{"compound": "clean (100) surface of TiN", "system": "reaction [C4H9S]* + ZrCp(NMe2)3 → NMe2* + [C4H9S]Zr(C5H5)(NMe2)2 (ZrCp(NMe2)3 = (cyclopentadienyl)tris(dimethylamido)zirconium) at a full inhibitor layer of butanethiol (bound by BuSH → C4H9S* + ½ H2; 5.6 per nm²), less one molecule per cell,, in-plane cell area 1.78 nm²", "method": "optB88-vdW//r2SCAN+rVV10", "remark": "not checked against measurements; from a constrained structure, not a true saddle; its electronic state is in doubt; the reference layer relaxed to a lower form", "activation energy Ea referenced to the adsorbed state [eV]": 4.84}
{"compound": "bare noncrystalline HfO2", "system": "tricarbonyl(trimethylenemethane)ruthenium adsorbed, in-plane cell area 1.19 nm²", "method": "transition-state theory on ωB97M-V//r2SCAN+rVV10", "remark": "not checked against measurements; one patch of a glass that a learned potential made; the adsorbed molecule has a nearly broken bond", "molecular desorption activation energy from the local Arrhenius slope at 250 °C [eV]": 1.10, "decadic logarithm of the molecular desorption rate constant in s⁻¹ at 150 °C": 5.4, "decadic logarithm of the molecular desorption rate constant in s⁻¹ at 250 °C": 8.0, "decadic logarithm of the molecular desorption rate constant in s⁻¹ at 350 °C": 9.7, "decadic logarithm of the molecular desorption rate constant in s⁻¹ at 450 °C": 10.8}
{"compound": "amorphous SiO2 with 4.1 OH per nm²", "system": "reaction O-[C3H9Si]* + LaCp3 → O-La(C5H5)2* + [C3H9Si]C5H5 (LaCp3 = tris(cyclopentadienyl)lanthanum) at a full inhibitor layer of (dimethylamino)trimethylsilane (bound by SiMe3(NMe2) + H* → SiC3H9* + C2H7N; 2.8 per nm²), 1.45 nm² cell", "method": "rev-vdW-DF2//r2SCAN+rVV10", "remark": "not checked against measurements; a higher saddle may lie on the way; from a constrained structure, not a true saddle; one patch of a glass that a learned potential made; the slab has a lower form; the true top may be higher", "apparent barrier (transition state vs. separated reactants) [eV]": 1.79}
{"compound": "clean tungsten (110) surface", "system": "(cyclopentadienyl)tris(dimethylamido)hafnium adsorbed on a full inhibitor layer of octylphosphonic acid (bound by OctPO3H2 → PC8H18O3* + ½ H2; 5.4 per nm²), in-plane cell area 1.48 nm², pressure of the gas 10 Pa", "method": "transition-state theory on optB88-vdW//r2SCAN+rVV10", "remark": "not checked against measurements; with estimated vibrations", "log10 of the equilibrium fractional coverage of the molecular (non-dissociated) precursor state at 250 °C, ignoring its reactions": -7.4}
{"compound": "bare Cu(111)", "system": "bis(ethylcyclopentadienyl)ruthenium adsorbed on a full inhibitor layer of octylphosphonic acid (bound by OctPO3H2 → PC8H18O3* + ½ H2; 5.4 per nm²), 1.48 nm² cell, gas at 10 Pa", "method": "transition-state theory on rev-vdW-DF2//r2SCAN+rVV10", "remark": "not checked against measurements; with estimated vibrations", "log10 of the equilibrium fractional coverage of the molecular (non-dissociated) precursor state at 250 °C, ignoring its reactions": -11.2}
{"compound": "clean ruthenium (0001) surface", "system": "reaction [C4H9S]* + Hf(MeCp)2Me2 → Me* + [C4H9S]Hf(MeCp)2Me (Hf(MeCp)2Me2 = dimethylbis(methylcyclopentadienyl)hafnium) at a full inhibitor layer of butanethiol (bound by BuSH → C4H9S* + ½ H2; 5.7 per nm²), in-plane cell area 1.57 nm², pressure of the gas 10 Pa", "method": "transition-state theory on optB88-vdW//r2SCAN+rVV10", "remark": "not checked against measurements; a structure isn't fully relaxed; an inhibitor lifts off the surface, over an unknown barrier; from a constrained structure, not a true saddle; with estimated vibrations", "Arrhenius activation energy at 250 °C, relative to the adsorbed state [eV]": 3.42, "decadic logarithm of the rate coefficient in s⁻¹ for reaction out of the adsorbed state at 250 °C": -21.8, "log10 of the reaction probability per surface collision at 250 °C": -33.5}